Simulation summary

Calculations on the reaction Zn-O-H* + SiCl4 → Zn-O-SiCl3* + HCl (next cycle's ligand exchange; following O-H* + ZnMe2 → O-ZnMe* + CH4 and then O-ZnMe* + H2O → O-Zn(OH)* + CH4; the grafted Zn is bonded to one O and one OH of the surface) on hydroxylated α-cristobalite SiO$_2$(101) (single silanols, 4.9 OH/nm²) (1.63 nm² cell) with r²SCAN+rVV10 (remark: other bonds change too) yield a zero-point correction to the activation barrier (from an intermediate) of -0.01 eV, a ZPE correction to the TS energy (relative to separated reactants) of 0.02 eV and a ZPE contribution to ΔE$_{rxn}$ (separated products relative to separated reactants) of -0.11 eV.